tetragonal NaMgAsO4 in #82; DFT (PBEsol) (remark: doubtful); directional harmonic mean hole mass ⟨1/mh*⟩⁻¹ 7.211 m_0
CsNaLi4AsP in Pmm2; r2SCAN meta-GGA; average volume per atom 23.4 Å³ per atom
orthorhombic Ni5Sn in #65; vdW-DF-C09; N(E) within ~0.4 eV of EF 1.476 states/eV per atom
tetragonal Be2SSe in #115, -0.8% [110] uniaxial strain; PBEsol+D3(BJ); total energy per atom referenced to zero strain 0.388 meV/atom; uniaxial stress (+ tensile, − compressive) -0.877 GPa